{"compound": "bare non-crystalline InGaZnO₄", "system": "O atom (bonded to 2 H, and to Zn of the surface; donating an H bond to O) of intact adsorbed H2O, surface concentration Γ = 0.86 nm⁻²", "method": "r²SCAN ΔSCF on r²SCAN+rVV10 geometries", "remark": "its lab check passed, but had no case like this; one small patch, and a learned potential made the glass; at best metastable, as a reacted form is lower", "oxygen 1s ionisation energy referred to the adsorbate-free surface's vacuum level after calibration against a single measured line [eV]": 539.60, "ΔEB(O 1s) relative to the substrate line [eV]": 3.56, "initial-state contribution to the O 1s core-level shift relative to the substrate peak [eV]": 1.64, "O 1s core-level shift from the substrate line (final-state part only) [eV]": 1.92}
{"compound": "a-Al₂O₃ functionalized with OH at 7.2 groups/nm²", "system": "surface O atom (bonded to H and 2 Al; donating an H bond to O; 2.5 Å below the adsorbate-free surface's top heavy atom) beside intact adsorbed WF6, surface concentration Γ = 0.90 nm⁻²", "method": "r²SCAN ΔSCF on r²SCAN+rVV10 geometries", "remark": "its lab check passed, but had no case like this; one small patch, and a learned potential made the glass; the surface is metastable, as it has a lower form; a bond of the surface opens", "oxygen 1s ionisation energy referred to the adsorbate-free surface's vacuum level after calibration against a single measured line [eV]": 538.00, "ΔEB(O 1s) relative to the substrate line [eV]": 1.97, "initial-state contribution to the O 1s core-level shift relative to the substrate peak [eV]": 1.39, "O 1s core-level shift from the substrate line (final-state part only) [eV]": 0.58}
{"compound": "hydroxylated monoclinic HfO2(-111), with 2.3 terminal OH and 2.3 bridging OH per nm²", "system": "surface O atom (bonded to 3 Hf, and to Si of the adsorbate; 1.1 Å below the adsorbate-free surface's top heavy atom) beside the adsorbed product of the step O-H* + SiCl4 → O-SiCl3* + HCl, coverage 0.76 per nm²", "method": "PBEsol ΔSCF on r²SCAN+rVV10 geometries", "remark": "its lab check passed, but had no case like this; the product may have lower forms", "oxygen 1s ionisation energy referred to the adsorbate-free surface's vacuum level after calibration against a single measured line [eV]": 535.78, "ΔEB(O 1s) relative to the substrate line [eV]": 0.43}
{"compound": "a-SiO₂ functionalized with OH at 4.1 groups/nm²", "system": "surface O atom (bonded to Si, and to O of the adsorbate; accepting an H bond from O; 2.0 Å below the adsorbate-free surface's top heavy atom) beside adsorbed atomic O, surface concentration Γ = 0.69 nm⁻²", "method": "HSE06 ΔSCF on r²SCAN+rVV10 geometries", "remark": "its lab check passed, but had no case like this; one small patch, and a learned potential made the glass; the surface is metastable, as it has a lower form; a bond of the surface opens; less sure, as electrons probably drifted into a level that the hole pulls down", "oxygen 1s ionisation energy referred to the adsorbate-free surface's vacuum level after calibration against a single measured line [eV]": 539.58, "ΔEB(O 1s) relative to the substrate line [eV]": 1.41}
{"compound": "monoclinic HfO2(010) between TiN(001) electrodes with 3.7 more O per nm²", "system": "added O atom (bonded to 5 Ti at 2.10 to 2.24 Å; in the electrode's outer plane) at O on N's site (in the electrode's outer plane) in a stack", "method": "PBEsol ΔSCF on r²SCAN geometries", "remark": "atoms' shifts narrowly missed their lab check; one small model of the interface; the oxide's binding energies are probably too high", "O 1s BE (vs. EF, calibrated to one measured line) [eV]": 530.70}
{"compound": "bare monoclinic ZrO2(-111)", "system": "surface O atom (bonded to 2 Zr, and to Hf of the adsorbate; 0.1 Å above the adsorbate-free surface's top heavy atom) beside intact adsorbed Hf(NEtMe)4, coverage 0.75 per nm²", "method": "PBEsol ΔSCF on r²SCAN+rVV10 geometries", "remark": "its lab check passed, but had no case like this", "oxygen 1s ionisation energy referred to the adsorbate-free surface's vacuum level after calibration against a single measured line [eV]": 534.77, "ΔEB(O 1s) relative to the substrate line [eV]": -0.57}
{"compound": "a-SiO₂ between two TiN(001) contacts (1.7 extra O/nm²)", "system": "O atom (bonded to 2 Si at 1.64 to 1.67 Å with an angle of 94°; 4.2 Å into the amorphous SiO2 from the electrode's outer plane) in a stack", "method": "PBEsol ΔSCF on r²SCAN geometries", "remark": "atoms' shifts narrowly missed their lab check; one small model of the interface; the oxide's binding energies are probably too high", "O 1s BE (vs. EF, calibrated to one measured line) [eV]": 532.42}
{"compound": "HfO₂ (amorphous) contacted on both sides by Ti₃AlC(001)", "system": "O atom (bonded to 1 Al at 1.85 Å and 3 Hf at 2.04 to 2.76 Å; 1.8 Å into the amorphous HfO2 from the electrode's outer plane) in a stack", "method": "PBEsol ΔSCF on r²SCAN geometries", "remark": "atoms' shifts narrowly missed their lab check; one small model of the interface; the stack's own moments are left out; the oxide's binding energies are probably too high", "O 1s BE (vs. EF, calibrated to one measured line) [eV]": 530.94}
{"compound": "hydroxylated anatase TiO2(001), with 4.7 terminal OH per nm²", "system": "surface O atom (bonded to H and Ti, and to Ti of the adsorbate; donating an H bond to O; 0.2 Å below the adsorbate-free surface's top heavy atom) beside the adsorbed product of the step O-Ti(NMe2)3* + H2O → O-Ti(NMe2)2(OH)* + HNMe2 (earlier: Ti(NMe2)4 binds at O-H and loses NMe2 as HNMe2), coverage 0.78 per nm²", "method": "r²SCAN ΔSCF on r²SCAN+rVV10 geometries", "remark": "its lab check passed, but had no case like this; the real surface's full reconstruction is left out; the product may have lower forms", "oxygen 1s ionisation energy referred to the adsorbate-free surface's vacuum level after calibration against a single measured line [eV]": 536.84, "ΔEB(O 1s) relative to the substrate line [eV]": 1.18, "initial-state contribution to the O 1s core-level shift relative to the substrate peak [eV]": 0.10, "O 1s core-level shift from the substrate line (final-state part only) [eV]": 1.08}
{"compound": "Si-face 4H-SiC(0001) with 1 ML of H in on-top sites", "system": "O atom (in H2O, which has no bond to the surface; bonded to 2 H; accepting an H bond from O) of reacted H2O2 (split into OH (with H from the slab, on Si) and H2O (with no bond to the surface)), surface concentration Γ = 1.02 nm⁻²", "method": "HSE06 ΔSCF on r²SCAN+rVV10 geometries", "remark": "other products may be lower", "oxygen 1s ionisation energy referred to the adsorbate-free surface's vacuum level after calibration against a single measured line [eV]": 539.26}
{"compound": "Mo(110) surface with a 1/2 ML (2×1) oxygen overlayer in threefold sites", "system": "surface O atom (bonded to 3 Mo, and to Al of the adsorbate; 0.1 Å above the adsorbate-free surface's top heavy atom) beside intact adsorbed AlEt3, surface concentration Γ = 0.89 nm⁻²", "method": "PBEsol ΔSCF on r²SCAN+rVV10 geometries", "remark": "its lab check passed, but had no case like this; at best metastable, as a reacted form is lower", "O 1s BE (vs. EF, one-point calibration to experiment) [eV]": 531.00}
{"compound": "bare MgO(100)", "system": "surface O atom (bonded to 4 Mg, and to W of the adsorbate; 0.5 Å above the adsorbate-free surface's top heavy atom) beside intact adsorbed WF6, coverage 0.71 per nm²", "method": "r²SCAN ΔSCF on r²SCAN+rVV10 geometries", "remark": "its lab check passed, but had no case like this; a bond of the surface opens; less sure, as electrons probably drifted into a level that the hole pulls down", "oxygen 1s ionisation energy referred to the adsorbate-free surface's vacuum level after calibration against a single measured line [eV]": 535.59, "ΔEB(O 1s) relative to the substrate line [eV]": 1.72, "O 1s core-level shift from the substrate line (final-state part only) [eV]": -0.38}
{"compound": "gaseous tetramethoxysilane (Si(OMe)4)", "system": "O atom (bonded to C and Si; one of 4 alike), free molecule", "method": "PBEsol ΔSCF on r²SCAN+rVV10 geometries", "oxygen 1s ionisation energy referred to the vacuum level and calibrated against one measured line [eV]": 538.11, "O 1s binding energy shift relative to O bonded to 2 H in gas-phase H₂O [eV]": -1.79}
{"compound": "pristine cobalt (0001) substrate", "system": "O atom (bonded to 3 Co of the surface; one of 2 alike) of reacted O2 (split into 2 × O (on Co)), surface concentration Γ = 1.19 nm⁻²", "method": "r²SCAN ΔSCF on r²SCAN+rVV10 geometries", "remark": "other products may be lower", "O 1s BE (vs. EF, one-point calibration to experiment) [eV]": 529.20}
{"compound": "bare Ru(0001)", "system": "O atom (in O2Ru; bonded to Ru, and to Ru of the surface) of reacted RuO4 (split into O2Ru (on Ru) and 2 × O (on Ru)), coverage 0.99 per nm²", "method": "RPBE ΔSCF on r²SCAN+rVV10 geometries", "remark": "its lab check passed, but had no case like this; other products may be lower", "O 1s BE (vs. EF, one-point calibration to experiment) [eV]": 529.71}